Task: estimate the r2SCAN with HSE06 band edges result for Li_Cd in Rb2Cd(SeO3)2 [R-3m, rhombohedral] (remark: further charges may be stable).
Answer: unpaired electron number in the q = 0 state 1 and unpaired electron number in the q = -1 state 0.00

Task: estimate the RPA+ on HSE06's orbitals result for He hopping between interstitial positions in zinc-blende GaAs (charge state 0).
Answer: energy barrier for migration in three dimensions 0.69 eV

Q: What does r2SCAN with HSE06 band edges give for Tb_K in K2HfH6 [P-62m, hexagonal] (remark: 4f levels left out)?
A: The (+/2+) double donor level above the valence band is 3.46 eV, the (+/2+) double donor level below the conduction band is 1.42 eV, the (0/+) donor level above the valence band is 4.01 eV, the donor ionization energy (0/+) is 0.88 eV, the acceptor ionization energy (-/0) is 4.56 eV and the (-/0) acceptor level below the conduction band is 0.32 eV.

Q: What does r2SCAN with HSE06 band edges give for Na_Ga in hexagonal GaN (remark: further charges may be stable)?
A: The unpaired electron number in the q = +1 state is 3, the unpaired electron number in the q = 0 state is 2, the unpaired electron number in the q = -1 state is 1 and the unpaired electron number in the q = -2 state is 0.00.

Task: estimate the DFT-r2SCAN result for a dilute Sn impurity in LiMg2Ga [Fm-3m, cubic] (remark: it replaces Ga; with a chemical potential of -0.6 eV for the replaced atom).
Answer: solution enthalpy referenced to the pure solute element -0.48 eV

Task: estimate the DFT-HSE06 result for the (100) surface of Cs2NaMnF6 [C2/m, monoclinic] (Cs termination above F and Cs, from the bulk band edges).
Answer: E_vac − E_VBM 5.75 eV

Q: What does DFT-r2SCAN give for the (10-10) surface of TaZn2 [P63/mmc, hexagonal] (half a layer of Zn termination above 2 Zn and Ta2Zn)?
A: The surface energy σ is 2.13 J m-2.

Task: estimate the r2SCAN with HSE06 band edges result for Vac_Sr in tetragonal perovskite SrHfO3 (Δμ at the growth limit of lowest defect ΔHf) (remark: The perfect crystal gains by a distortion that a defect or a carrier set off in another calculation, so it is probably unstable at 0 K, and these numbers are for the undistorted form).
Answer: formation energy in the +2 charge state with the Fermi level at the valence band maximum 3.36 eV, formation energy in the 0 charge state with the Fermi level at the valence band maximum 4.34 eV, formation energy in the -1 charge state with the Fermi level at the valence band maximum 4.40 eV and formation energy in the -2 charge state with the Fermi level at the valence band maximum 5.44 eV

Task: estimate the DFT-HSE06 result for O_i–O_N in β-Si3N4 (remark: the host may rearrange around O_i(-2)).
Answer: binding energy (positive = bound) for EF = Ev + Eg/2 3.35 eV

Q: What does DFT-HSE06 give for Zr_Y in YOF [Pnma, orthorhombic]?
A: The (0/+) donor level above the valence band is 5.34 eV and the donor ionization energy (0/+) is 1.31 eV.

Q: What does r2SCAN with HSE06 band edges give for Ga vacancy in InGaO3 [R-3] (in the growth that favours it most)?
A: The formation energy in the +2 charge state with the Fermi level at the valence band maximum is 3.25 eV, the formation energy in the +1 charge state with the Fermi level at the valence band maximum is 4.69 eV, the formation energy in the -2 charge state with the Fermi level at the valence band maximum is 9.85 eV and the formation energy in the -3 charge state with the Fermi level at the valence band maximum is 12.25 eV.

Task: estimate the DFT-r2SCAN result for chalcopyrite CuGaSe2.
Answer: theoretical band gap 0.57 eV
Experiment gives it a band gap of 1.7 eV (chalcopyrite).

Task: estimate the r2SCAN with HSE06 band edges result for Cl_O in Li2GeO3 [Cmc21, orthorhombic] (8b position, fractional coordinates 0.15, 0.18, 0.4).
Answer: ZPL (h⁺ capture at q = -1) 3.73 eV, lattice relaxation energy for hole capture by the -1 charge state 1.41 eV, ⟨ħω⟩ (h⁺ capture, initial q = -1) 54 meV, HR factor S, lower limit (h⁺ capture, charge state -1) 26.0, classical nonradiative hole-trapping barrier (defect charge -1 before capture) 0.95 eV and peak emission energy Eem for hole capture at charge -1 (if radiative) 2.32 eV

Task: estimate the r2SCAN with HSE06 band edges result for Cl on O's site in Y2Mo4O15 [P21/c] (site 4e at 0.28 0.65 0.08).
Answer: unpaired electron number in the q = +1 state 0.00 and unpaired electron number in the q = 0 state 1

Task: estimate the DFT-r2SCAN result for Vac_Cu[0] in RbCu4Se3 [P4/mmm, tetragonal] (copper-rich environment).
Answer: formation energy E_f 0.22 eV

Q: What does DFT-r2SCAN give for the (100) surface of Tm4Ni2InGe4 [C2/m, monoclinic] (In termination above Ge)?
A: The work function φ is 4.34 eV.

Task: estimate the r2SCAN with HSE06 band edges result for Vac_Te in ZnBe3Te4 [P-43m, cubic] (remark: further charges may be stable).
Answer: spectral width of the emission at T = 300 K (e⁻ capture, initial q = +2) 0.36 eV

Q: What does DFT-r2SCAN give for the (110) surface of ZrGa2 [Cmmm, orthorhombic] (Ga termination above Zr and, on the other side, Ga termination above Ga and Zr)?
A: The average surface formation energy is 1.61 J m-2 and the average of the principal surface stresses (mean of both faces, tension positive) is 2.7 N/m.

Task: estimate the r2SCAN with HSE06 band edges result for Cl_O in SrCa2O3 [P-3m1, trigonal] (Wyckoff site 1b, x = 0, y = 0, z = 0.5, growth conditions minimizing the defect formation energy).
Answer: formation energy in the +1 charge state with the Fermi level at the valence band maximum -2.22 eV and formation energy in the 0 charge state with the Fermi level at the valence band maximum 2.75 eV

Task: estimate the r2SCAN+rVV10 result for the (111) surface of CaY2Te2Se2 [P2/m, monoclinic] (Se termination above CaY2Te2).
Answer: outward shift δz of outer Se atoms with respect to mid-slab 0.33 angstrom

Task: estimate the r2SCAN with HSE06 band edges result for interstitial Al in alpha-Al2O3 [R-3c] (remark: further charges may be stable).
Answer: ZPL (h⁺ capture at q = +1) 6.49 eV, lattice relaxation energy for hole capture by the +1 charge state 2.20 eV, ⟨ħω⟩ (h⁺ capture, initial q = +1) 73 meV, HR factor S, lower limit (h⁺ capture, charge state +1) 30.0, classical nonradiative hole-trapping barrier (defect charge +1 before capture) 2.10 eV and peak emission energy Eem for hole capture at charge +1 (if radiative) 4.29 eV

Q: What does DFT-r2SCAN give for the (111) surface of TiFe2Pt [P4/mmm, tetragonal] (TiFe2Pt termination above TiFe2Pt)?
A: The surface energy σ is 2.11 J m-2.

Q: What does DFT-r2SCAN give for the (100) surface of PbZr3O7 [P21/m] (ending in O over ZrO, from the bulk band edges)?
A: The E_vac − E_VBM is 5.93 eV.

Q: What does r2SCAN with HSE06 band edges give for N on S's site in CuCdGaS3 [Cm] (site 2a at 0.15 0 0.87, in the growth that favours it most) (remark: further charges may be stable)?
A: The formation energy in the 0 charge state with the Fermi level at the valence band maximum is 2.35 eV and the formation energy in the -1 charge state with the Fermi level at the valence band maximum is 2.52 eV.

Task: estimate the DFT-r2SCAN result for the (100) surface of L12 TaRh3 (TaRh termination above 2 Rh and, on the other side, 2 Rh termination above TaRh).
Answer: average surface formation energy 2.91 J m-2 and average of the principal surface stresses (mean of both faces, tension positive) 2.2 N/m

Task: estimate the r2SCAN+rVV10 with HSE06 band edges result for Vac_K in KLi2AsSe4 [I-42m, tetragonal] (remark: further charges may be stable).
Answer: unpaired electron number in the q = 0 state 1 and unpaired electron number in the q = -1 state 0.00

Q: What does DFT-HSE06 give for BiI3 [R-3]?
A: The theoretical band gap energy Eg of the free-standing monolayer is 3.27 eV.

Task: estimate the DFT-HSE06 result for Na on Sn's site next to Y on Sn's site in alpha-SnO [P4/nmm].
Answer: μ_spin(q = 0) 0 Bohr magnetons

Q: What does r2SCAN+rVV10 give for Cu2CrTe4 [I-42m, tetragonal]?
A: The exfoliation energy normalised by in-plane area is 27.7 meV Å⁻², the E_exf per atom is 126 meV/atom, the Fermi-level DOS of the isolated layer is 0.38 per eV per atom, the monolayer WF is 5.09 eV and the layer thickness d (between outermost atomic centres) is 3.12 angstrom.

Task: estimate the DFT-HSE06 result for S_C–S_C in 4H-SiC [P63mc, hexagonal] (remark: S_C–S_C(+4) may not be converged).
Answer: μ_spin(q = +4) 0 Bohr magnetons

Q: What does DFT-r2SCAN give for the (101) surface of D022 VPd3 [I4/mmm, tetragonal] (Pd termination above Pd and V and, on the other side, Pd termination above V)?
A: The average surface formation energy is 2.08 J m-2 and the average of the principal surface stresses (mean of both faces, tension positive) is 1.8 N/m.

Q: What does DFT-r2SCAN give for Ca2Ni3CuSi2 [P3m1, trigonal]?
A: The dNN(Ni–Si) is 2.31 angstrom, the dNN(Cu–Si) is 2.37 angstrom and the dNN(Ca–Ni) is 2.79 angstrom.